Simulation summary

compound	symmetry	system	method	remark	result
Be5Te3Se2	I-4m2	-	DFT (r2SCAN)	-	largest principal value of the r2SCAN BTE lattice thermal conductivity tensor at 300 K 41.85 W/(m K); relative increase in r²SCAN κ_lat at T = 300 K on removing phonon-isotope scattering 36.1 %
BiTa3O9	P21/m	-	DFT (r2SCAN)	-	modulus of rigidity 83 GPa; modulus of elasticity 202 GPa
Sc4Al4O11	P1	-	DFT (r2SCAN)	-	net magnetization 0.0 μB per atom
YMoO3	Pnma	-	r²SCAN+U, with HSE06's ε∞	-	highest Γ-point phonon frequency including LO–TO splitting 688 1/cm
monoclinic LaTaO4	-	-	HSE06, of the electrons alone, at long wavelengths	-	Δn 0.045; refractive index n 2.092
BiCuSe	Pmn21	-	DFT (r2SCAN)	-	cell volume per atom 22 Å³ per atom
Ag2ZnSiTe4	I-42m	(101) facet	r²SCAN+rVV10	-	specific surface energy 0.4 J/m²
ScTi2N	Cmmm	-	r²SCAN+rVV10	-	width of the hyperbolic energy window 0.00 eV; C* 12; L* value 78; redness (a*) -1; b* 12; lowest plasma energy ħω_p over all polarisations 3.22 eV
orthorhombic Ta3N5	-	-	a fit to the RPA's screening (on r²SCAN's bands)	-	inverse screening length 1.39 Å⁻¹
chalcopyrite AgInSe2	I-42d	-	hybrid DFT (HSE06)	-	smallest vertical energy difference, up to 5 eV, between the electron band and the next band near the conduction band edge in HSE06 2.36 eV
SbSe2	C2/m	-	a calculation of effective masses (r²SCAN on HSE06's structure, without spin-orbit coupling)	-	energy separation to the next band at the valence band maximum 0.21 eV
YAlC	Cmcm	-	rev-vdW-DF2	-	cell volume per atom 18 Å³ per atom
KCu2VS4	Ama2	-	r²SCAN+rVV10	-	maximum acousto-optical figure of merit n⁶p²/(ρv³) for longitudinal sound waves 205.77 10⁻¹⁵ s³/kg; highest value of the Brillouin figure n⁷p²/(ρv) 3063.7 10⁻⁹ m² s/kg; pressure derivative of the average refractive index (dn/dP) 56.12 10⁻³ per GPa; maximum stress-optic constant C 49.1 per TPa
MgZn3Se4	I-42m	-	HSEsol, of the electrons alone, at long wavelengths	-	Δn 0.000; refractive index n 2.374
Sc4In3Al	P4/mmm	-	DFT (LDA)	-	net magnetization 0.0 μB per atom
InGeSe	R-3m	-	r²SCAN+rVV10	-	electron effective mass in the lightest direction 0.06 m_e; m*e along the heaviest axis 0.07 m_e; energy separation to the next conduction band at the CBM 0.93 eV; smallest splitting between the lowest and next conduction bands near the conduction band minimum 0.87 eV; energy of the lowest opposite-spin conduction state above the conduction band minimum 0.00 eV; effective hole mass mh* along the direction of smallest mass 0.08 m_e
BaZn2O3	Immm	-	DFT (r2SCAN)	-	lattice thermal conductivity along the a axis at 300 K from the Boltzmann transport equation with r2SCAN 4.30 W/(m K); κph(300 K) parallel to b from the Peierls–Boltzmann equation at the r²SCAN level 3.99 W/(m K); κph ∥ c (300 K, BTE, r2SCAN) 3.90 W/(m K); phonon mean free path at which the normalized cumulative κL reaches 0.5 (BTE with r2SCAN, T = 300 K) 18.9 nm; isotropic average of the lattice thermal conductivity tensor at 300 K without isotopic disorder (phonon Boltzmann equation, r2SCAN meta-GGA) 4.09 W/(m K); Γ_4ph/Γ_total of heat-carrying phonons at 300 K (r2SCAN, BTE) 8.1 %
TbCuAs2	P4/nmm	-	DFT-PBEsol	4f moments left out	net magnetization 0.0 μB per atom
Ca2VCl6	C2/m	-	r²SCAN+U+rVV10	the magnetic order is undecided	site magnetic moment (max.) 2.52 μ_B; magnetic polarization J 0.15 T; energy of the lowest non-ferromagnetic order relative to the ferromagnetic state 0.0 meV per magnetic atom
MgIrO4	Cmmm	-	DFT (r2SCAN)	-	calculated band gap Eg 0.0 eV
gahnite (ZnAl2O4)	-	gap: HSE06, wavelength: 589, thickness: 500	r²SCAN with independent particles and HSE06's gap, where absorption reaches 1 per μm	-	optical absorption edge taken at α = 1 μm⁻¹ 6.15 eV
Y12Pd6Al	Im-3	(100) facet	DFT (r2SCAN)	-	specific surface energy 1.2 J/m²
CuAu-ordered GaAlAs2	P-4m2	-	r²SCAN+rVV10	-	modulus of rigidity 46 GPa; modulus of elasticity 115 GPa
Zn2HfO4	P4122	-	r²SCAN0	-	calculated smallest direct gap 5.84 eV; D_calc 7.65 g/cm^3; decomposition energy ΔEd (compound minus competing phases) 74 meV atom⁻¹
CdAl4As4S	R3m	temperature: 300, mass of: Cd, mass: 200.6	Boltzmann equation in the hybrid HSE06, with Cd's mass set to 200.6	-	⟨κl⟩ (300 K, BTE, HSE06, one element assigned a different mass) 17.22 W/(m K); largest principal value of the HSE06 BTE lattice thermal conductivity tensor at 300 K after mass substitution on one element 23.19 W/(m K); HSE06 Boltzmann-transport lattice thermal conductivity κl along the poorest-conducting direction at 300 K after mass substitution on one element 5.27 W/(m K); ratio of maximum to minimum directional lattice thermal conductivity at 300 K from the Boltzmann transport equation with HSE06 and a modified atomic mass for one element 4.40; directionally averaged lattice thermal conductivity of the isotopically pure crystal at 300 K from the Boltzmann transport equation using HSE06, with an altered atomic mass for one element 17.46 W/(m K); average phonon linewidth-to-frequency ratio at 300 K from the HSE06 Boltzmann transport equation with the mass of one element altered 0.50 %
In2SiO5	I41/amd	-	DFT (r2SCAN)	-	net magnetization 0.0 μB per atom
Sc2In3Al	Cmmm	-	r²SCAN, from the optical spectrum	-	plasma frequency of the conduction electrons 4.27 eV
TiFeAs	P-62m	-	DFT (r2SCAN)	-	heat of formation -0.7 eV/atom
Cu2Cd3(AsO4)4	P1	-	r²SCAN+U, from the elastic constants	-	polycrystalline P-wave velocity VP 3.85 km/s; polycrystalline transverse sound velocity 2.01 km/s; ΘD (elastic) 268 K
Ca2Mn3O8	C2/m	-	DFT (r2SCAN)	-	net magnetization 0.0 μB per atom
chalcopyrite LiInTe2	I-42d	-	AMSET without the carriers' screening of phonons (r²SCAN's bands fitted to HSE06's, with spin-orbit coupling)	-	n-type carrier mobility at 600 K computed with AMSET 35 cm²/Vs; (S²σ)_max (n-type, T = 600 K, AMSET) 6.1 μW/(cm K²); Seebeck coefficient calculated with AMSET at 600 K and an electron concentration of 10¹⁹ cm⁻³ -272 μV K⁻¹; zT_max (n-type, 600 K, assumed κ_lat) 0.24; μe (AMSET, 600 K, second-best axis) 39 cm²/Vs; electron POP scattering rate at 600 K (undoped crystal) 121.6 per ps
Ti5Si3C	P63/mcm	-	DFT (r2SCAN)	-	width of the hyperbolic energy window 0.00 eV; C* 5; L* value 77; redness (a*) -3; b* 4; lowest plasma energy ħω_p over all polarisations 2.60 eV